Simulation summary

## orthorhombic H2N12Ni3Sc12 (Immm)
r²SCAN, with independent particles results
thin-film extinction coefficient (k) at λ = 193 nm: 1.52
Re(ñ) of the film at 193 nm: 2.42

## wolframite-type MgO4W (P2/c)
r²SCAN+U with the gap of HSE06, with independent particles results
thin-film extinction coefficient (k) at λ = 193 nm: 1.35
Re(ñ) of the film at 193 nm: 2.47

## cubic O3Re
r²SCAN, with independent particles results
thin-film extinction coefficient (k) at λ = 193 nm: 0.59
Re(ñ) of the film at 193 nm: 1.24

## tetragonal NbO4V (I41md)
r²SCAN+U with the gap of HSE06, with independent particles results
thin-film extinction coefficient (k) at λ = 193 nm: 1.30
Re(ñ) of the film at 193 nm: 2.41

## monoclinic As4Hg3O8 (P2/c)
r²SCAN+rVV10 with the gap of HSE06, with independent particles results
thin-film extinction coefficient (k) at λ = 193 nm: 1.00
Re(ñ) of the film at 193 nm: 2.15

## orthorhombic Ag3PS4 (Pmn21)
r²SCAN+rVV10 with the gap of HSE06, with independent particles results
thin-film extinction coefficient (k) at λ = 193 nm: 1.35
Re(ñ) of the film at 193 nm: 2.29

## cubic BiPtTh (F-43m)
r²SCAN+rVV10, with independent particles results
thin-film extinction coefficient (k) at λ = 193 nm: 2.23
Re(ñ) of the film at 193 nm: 1.59
thickness for OD 3 at 193 nm: 48 nm

## tetragonal Nb8O7Re2 (P4/mmm)
r²SCAN, with independent particles results
thin-film extinction coefficient (k) at λ = 193 nm: 2.16
Re(ñ) of the film at 193 nm: 1.57
thickness for OD 3 at 193 nm: 50 nm